Simulation summary

Q: What does DFT-LDA give for CuGa3Bi2Se2 [P-4m2]?
A: The wavenumber of the lowest-lying optical phonon at the Brillouin zone centre (negative if imaginary) is 26.13 1/cm.